{"compound": "Pd9NiIn2", "space_group": "P4/mmm", "system": "Ag substituting for Pd (site 3 of 4), 1 in 18", "method": "HISS", "remark": "doubtful: the cells may be in different spin or electronic states, so their differences needn't come from the stated change", "DOS within ~0.4 eV of EF [states/eV per atom]": 0.342, "spin polarisation near the Fermi level [%]": -27.02, "net spin magnetisation per cell [μ_B]": 4.956}
{"compound": "HgAl2S4", "space_group": "I-4", "system": "zinc substitutional on aluminum (Zn_Al) (site 2 of 2), 1 in 16", "method": "MACE-MPA-0+D3(BJ) (machine-learned potential)", "substitutional energy [eV]": 1.69}